Simulation summary

With GGA-PBE, we obtain for orthorhombic WVO4 (#65) (uniaxially strained by +1% along [010]) a maximum distance from O to its first-shell neighbors of 2.029 Å and a strain averaged over the two transverse directions of -0.167 %.

Calculations on monoclinic WMoO6 (#6) (+3% biaxial strain parallel to (001)) with rVV10 yield a maximum distance from O to its first-shell neighbors of 2.015 Å and a relative change in the (001) interplanar spacing of -4.079 %.

Calculations on monoclinic SnWO5 (#6) (-1.6% biaxial strain parallel to (001)) with GGA-PBEsol yield a maximum distance from O to its first-shell neighbors of 2.170 Å and a relative change in the (001) interplanar spacing of 0.593 %.

With GGA-PBEsol, we obtain for orthorhombic W2MoO9 (#65) (+3% biaxial strain parallel to (100)) a maximum distance from O to its first-shell neighbors of 1.953 Å and a relative change in the (100) interplanar spacing of -0.841 %.

Calculations on monoclinic InGaAl2O6 (#8) (+0.5% biaxial strain parallel to (001)) with DFT-LDA yield a maximum distance from O to its first-shell neighbors of 2.067 Å and a relative change in the (001) interplanar spacing of -0.460 %.

With GGA-PBEsol, we obtain for monoclinic nickel tungsten oxide (NiWO4) (#13) (-2% biaxial strain parallel to (100)) a maximum distance from O to its first-shell neighbors of 2.088 Å and a relative change in the (100) interplanar spacing of 2.301 %.

Calculations on monoclinic Mg7ZnO8 (#10) (-3% biaxial strain parallel to (010)) with GGA-PBE yield a maximum distance from O to its first-shell neighbors of 2.148 Å and a relative change in the (010) interplanar spacing of 1.564 %.

With GGA-PBEsol, we obtain for BaTiO3 (Amm2) (-1.5% uniaxial strain along [001]) a maximum distance from O to its first-shell neighbors of 1.996 Å and a strain averaged over the two transverse directions of 0.217 %.

Calculations on Mg4ZrTiO8 (C2/m) (+1.5% uniaxial strain along [001]) with GGA-PBEsol yield a maximum distance from O to its first-shell neighbors of 2.114 Å and a strain averaged over the two transverse directions of -0.429 %.

Calculations on monoclinic Mg2ZnO3 (#12) (+0.75% biaxial strain parallel to (001)) with GGA-PBE yield a maximum distance from O to its first-shell neighbors of 2.172 Å and a relative change in the (001) interplanar spacing of -0.408 %.

With GGA-PBEsol, we obtain for orthorhombic BST 50/50 (BaSrTi2O6) (#38) (uniaxially strained by -4.5% along [001]) a maximum distance from O to its first-shell neighbors of 2.032 Å and a strain averaged over the two transverse directions of 0.951 %.

With GGA-PBE, we obtain for monoclinic HfNbIr2O8 (#12) (uniaxially strained by +1% along [001]) a maximum distance from O to its first-shell neighbors of 2.109 Å and a strain averaged over the two transverse directions of -0.425 %.

Calculations on orthorhombic Si2P2O (#36) (+1% biaxial strain parallel to (001)) with GGA-PBE yield a maximum distance from O to its first-shell neighbors of 1.686 Å and a relative change in the (001) interplanar spacing of -0.168 %.

With GGA-PBEsol, we obtain for monoclinic TaNbO5 (#6) (+2% biaxial strain parallel to (001)) a maximum distance from O to its first-shell neighbors of 2.137 Å and a relative change in the (001) interplanar spacing of -1.225 %.

With GGA-PBE, we obtain for orthorhombic Na2PtO2 (#71) (-2.4% biaxial strain parallel to (001)) a maximum distance from O to its first-shell neighbors of 2.059 Å and a relative change in the (001) interplanar spacing of 1.913 %.

With GGA-PBE, we obtain for orthorhombic tantalum(V) oxide (Ta2O5) (#65) (uniaxially strained by +3% along [100]) a maximum distance from O to its first-shell neighbors of 2.192 Å and a strain averaged over the two transverse directions of -0.806 %.

Calculations on tetragonal Sr2HfSnO6 (#87) (uniaxial [110] strain of +2%, laterally clamped) with DFT-LDA (remark: doubtful) yield a maximum distance from O to its first-shell neighbors of 2.077 Å.

Calculations on orthorhombic CuBiO2 (#71) (-0.75% biaxial strain parallel to (010)) with r2SCAN meta-GGA yield a maximum distance from O to its first-shell neighbors of 1.817 Å and a relative change in the (010) interplanar spacing of 0.397 %.

Calculations on antipolar orthorhombic hafnium dioxide (-1.6% biaxial strain parallel to (001)) with GGA-PBEsol yield a maximum distance from O to its first-shell neighbors of 2.196 Å and a relative change in the (001) interplanar spacing of 1.141 %.

Calculations on orthorhombic MnTiO2Br2 (#25) (-1% biaxial strain parallel to (001)) with rev-vdW-DF2 yield a maximum distance from O to its first-shell neighbors of 2.095 Å and a relative change in the (001) interplanar spacing of 0.841 %.

Calculations on Rh2O3(III)-type indium sesquioxide with GGA-PBE yield a maximum distance from O to its first-shell neighbors of 2.307 Å.